formula  space group  case  theory  result
Co$_{2}$ZnAl$_{3}$  P4/mmm, tetragonal  (101) surface plane, 5.5 Å thick layer  PET-OMat-S (machine-learned potential)  E$_{surf}$ 1.8 J m⁻²
CaCO$_{3}$  P$\bar{1}$, triclinic  V$_{\mathrm{Ca}}^{×}$ center, 30-site supercell  PBEsol  total magnetization of the cell 2 μ_B; max. atomic spin moment m$_{s}$ 0.158 μ_B
Y$_{6}$Sb$_{2}$AsTe$_{3}$  P$\bar{1}$, triclinic  -  r2SCAN  density of states N(E) averaged over approximately E$_{F}$ ± 0.4 eV 0.355 states/eV per atom
Ti$_{3}$Ag$_{4}$  I4/mmm, tetragonal  V$_{\mathrm{Ag}}^{×}$ center (next to 8 Ag and 6 Ti), 35-site supercell  AM05  density of states N(E) averaged over approximately E$_{F}$ ± 0.4 eV 0.742 states/eV per atom; spin polarization near E$_{F}$ 6.55 %; total magnetization of the cell 3.125 μ_B; max. atomic spin moment m$_{s}$ 0.610 μ_B